First-principles data

## ScGaN2 (space group P3m1)
PBEsol results
total (electronic + ionic) dielectric constant: 12.9